Rb2LiAlF6 [I4/mmm]; HSE06 hybrid DFT; calculated band gap Eg 9.4 eV
Ca2PtAuAs2 [P-6m2]; r2SCAN+rVV10; calculated band gap Eg 0.0 eV
Na3AsSe4 [I-43m]; HSE06 with spin-orbit coupling; calculated band gap Eg 1.4 eV
YInS2 [P-3m1]; HSE06 hybrid DFT; calculated band gap Eg 0.7 eV